First-principles data

[DFT-PBEsol] CsRbHgTe [F-43m, No. 216] (remark: doubtful: two programs disagree under PBEsol): extinction coefficient at 589 nm = 0.849